| Compound | Symmetry | Case | Method | Result |
|---|---|---|---|---|
| SnSi₃CGe₃ | #25 | - | GFN1-xTB (tight binding) | N(E) within ~0.2 eV of E_F 0.115 states/eV per atom; Hill shear modulus 38.57 GPa; E_Hill 100.7 GPa; polycrystalline Poisson's ratio ν (Hill average) 0.305; Vickers hardness (empirical model) 5.825 GPa; longitudinal sound speed in the polycrystalline material 5.541 km/s |
| LiHg3Ga3Bi | P4mm | on the lattice of LiTl3Ga3Bi | DFT (PBEsol) | N(E) within ~0.2 eV of E_F 0.475 states/eV per atom |